r2SCAN predicts that tetragonal TaNbW6 [P4/mmm, no. 123] has an a-axis length of 4.517 Å and a c-axis lattice parameter of 6.391 Å.
r2SCAN predicts that the (11-20) surface of rhombohedral FeCo2Ni2 [R3m, no. 160] (4.9 Å film) has a magnetization M of 1.7 μB per atom.
optPBE-vdW predicts that rhombohedral Sr3BiO6 [R-3, no. 148] has a N(E) within ~0.4 eV of E_F of 1.163 states/eV per atom.
r2SCAN gives the (010) surface of GaAlTe3 [Cc] (6.3 Å film) a valence band maximum below the vacuum level of 5.3 eV.
PBEsol gives a neutral gold self-interstitial (Au_{i}) in orthorhombic La4Pt3Au [Pmm2, no. 25] (32-atom cell) a N(E) within ~0.4 eV of E_F of 0.706 states/eV per atom.
PET-OMAD-S (machine-learned potential) gives bismuth substituting for antimony (BiSb) (site 3 of 3) in tetragonal Sr2Pd3CuSb4 [P-4m2, no. 115] (1 in 16) a substitutional energy of 0.5 eV.
r2SCAN gives the (010) surface of monoclinic BiIn2GaS6 [P21/m, no. 11] (7.6 Å film) a valence band maximum below the vacuum level of 6.6 eV.
HSE06 gives the (100) surface of tetragonal TlInF3 [I4/mmm, no. 139] (8.6 Å film) an electron affinity (EA) of 2.6 eV.
HSE06 gives platinum substituting for iridium (PtIr) in orthorhombic IrNiCu2Al4 [Cmm2, no. 35] (1 in 4) a substitutional energy of 0.2 eV.
r2SCAN gives neutral interstitial hydrogen (H_{i}) in triclinic Ti2Nb8Ge3Si3 [P1, no. 1] (32-atom cell) a N(E) within ~0.4 eV of E_F of 0.585 states/eV per atom.
r²SCAN+D3(BJ) predicts that the (100) surface of tetragonal AgCuAl [I4mm, no. 107] (7.8 Å film) has a N(E) within ~0.2 eV of E_F of 0.298 states/eV per atom.
r²SCAN+D4 predicts that neutral gallium on the indium site (GaIn) (site 1 of 3) in tetragonal In5Ga2As7 [I-4m2, no. 119] (28-atom cell, from the pure elements) (remark: doubtful: it includes the strain energy of another functional's geometry) has a defect formation enthalpy ΔH_f of 0.0 eV.